[OFR2] AgGa3AsPSe2 in P2, P2-type ordering (remark: doubtful: it includes the strain energy of another functional's geometry): energy relative to the ordered Pmm2 structure = -1.468 meV per atom
[PBEsol] PbSnTe2 in P4/mmm: energy relative to the ordered Pmm2 structure = 1.805 meV per atom
[PBEsol] In2GaBP4 in Amm2: energy relative to the ordered Pmm2 structure = -18.94 meV per atom
[HSE06] ordered Zn0.75Hg0.25Se in Fmm2, Amm2-type ordering: energy relative to the ordered Pmm2 structure = -2.649 meV per atom
[LAK] In4P2BiSb in Pm, Pm chemical order, 83% hetero-pairs (remark: doubtful: it includes the strain energy of another functional's geometry): energy relative to the ordered Pmm2 structure = 0.494 meV per atom
[PBEsol] Cu4In3Bi in C2/m (remark: doubtful): energy relative to the ordered Pmm2 structure = 2.484 meV per atom
[LDA] Zn6SSe2Te3 in Amm2 (remark: doubtful: it includes the strain energy of another functional's geometry): energy relative to the ordered Pmm2 structure = 0.619 meV per atom
[optB88-vdW] Mo3VS8 in Cmcm (remark: doubtful: it includes the strain energy of another functional's geometry): energy relative to the ordered Pmm2 structure = 1.963 meV per atom
[EAM (force field)] Ag5Cu2Au in Pm (remark: doubtful: it relaxed to a cell whose proportions differ from the given one's by over 8%): energy relative to the ordered Pmm2 structure = 6.636 meV per atom
[PBEsol] Mg2HgZnSeTe3 in Amm2: energy relative to the ordered Pmm2 structure = -22.96 meV per atom
[PET-OMat-S (machine-learned potential)] CoRuNi2 in Pmm2, P4mm-type ordering: energy relative to the ordered Pmm2 structure = 6.186 meV per atom
[rSCAN] Ga2Al2AsSb3 in Fmm2, Amm2-type ordering (remark: doubtful: it includes the strain energy of another functional's geometry): energy relative to the ordered Pmm2 structure = -3.017 meV per atom